BaCoNb2O8 (space group P-1), absolute temperature 300 K by r2SCAN+U => phonon frequency below which 50% of the heat is carried 51 cm-1, phonon frequency below which 90% of the heat is carried 479 cm-1
MgTi2O2(PO4)2 (space group P21/c), at 300 K by r²SCAN => phonon frequency below which 50% of the heat is carried 79 cm-1, phonon frequency below which 90% of the heat is carried 234 cm-1
Zn2Fe(PO4)2 (space group P-1), absolute temperature 300 K by r2SCAN+U => phonon frequency below which 50% of the heat is carried 56 cm-1, phonon frequency below which 90% of the heat is carried 162 cm-1
AuInS2 (space group P6_3/mmc), absolute temperature 300 K by r²SCAN => phonon frequency below which 50% of the heat is carried 40 cm-1, phonon frequency below which 90% of the heat is carried 104 cm-1